DFT results

Within r²SCAN, RuCo3GeSi3 (space group R3, rhombohedral) is found to have a N(E) within ~0.2 eV of E_F of 0.407 states/eV per atom, an electron spin polarization in an energy window around E_F of -56.57 % and a max. atomic spin moment m_s of 0.455 μ_B.
Within PBE, In5Sn (space group C2/m, monoclinic) (-1.5% isotropic strain within the (010) plane) is found to have a N(E) within ~0.2 eV of E_F of 0.482 states/eV per atom, a strain energy of 1.062 meV/atom and a ⟨σ_∥⟩ (tension positive) of -0.316 GPa.
Li3In2Bi2 (space group C2/m) was studied in PBE, where its N(E) within ~0.2 eV of E_F equals 0.299 states/eV per atom.
In the lab, Au (Fm-3m) at ambient pressure shows a plasma energy of 9 eV (approximate, Drude plasma energy). face-centered cubic Au (pressure: 4 GPa) was studied in PBEsol, where its N(E) within ~0.2 eV of E_F equals 0.279 states/eV per atom, its mean magnitude of the group velocity on the Fermi surface equals 13.49 10⁵ m/s, its polarization-averaged intraband plasma energy equals 9.046 eV and its product of resistivity and electron mean free path, averaged over directions equals 8.227 10⁻¹⁶ Ω m².
Ru2PtAgAl (space group I4mm, tetragonal) was studied in WC, where its N(E) within ~0.2 eV of E_F equals 1.165 states/eV per atom.
Within PBEsol, AgSn4 (space group P-6m2, hexagonal) (remark: doubtful) is found to have a N(E) within ~0.2 eV of E_F of 0.398 states/eV per atom.
Within r²SCAN, VTiC2 (space group P4/mmm) is found to have a N(E) within ~0.2 eV of E_F of 0.416 states/eV per atom and a mean magnitude of the group velocity on the Fermi surface of 4.514 10⁵ m/s.
Within LDA, Co3Au3Sn2 (space group R3m, rhombohedral) is found to have a N(E) within ~0.2 eV of E_F of 0.974 states/eV per atom, an electron spin polarization in an energy window around E_F of -48.75 % and a max. atomic spin moment m_s of 1.426 μ_B.
Within GFN1-xTB (tight binding), Ge3C (space group P-4m2, tetragonal) (+2.4% (110) biaxial strain, out-of-plane dimension fixed) is found to have a N(E) within ~0.2 eV of E_F of 0.025 states/eV per atom, a strain energy of 13.65 meV/atom and a ⟨σ_∥⟩ (tension positive) of 4.731 GPa.
Within optB86b-vdW, VNbS4 (space group P-6m2, hexagonal) (-2.4% isotropic strain within the (0001) plane) is found to have a N(E) within ~0.2 eV of E_F of 0.624 states/eV per atom, an electron spin polarization in an energy window around E_F of -16.20 % and a max. atomic spin moment m_s of 0.862 μ_B.
Within LDA, SnSi2CGe2 (space group P3m1) is found to have a N(E) within ~0.2 eV of E_F of 0.272 states/eV per atom.
TaNbCN (space group Pm, monoclinic) (+2% (001) biaxial strain, out-of-plane dimension fixed) was studied in r²SCAN, where its N(E) within ~0.2 eV of E_F equals 0.550 states/eV per atom.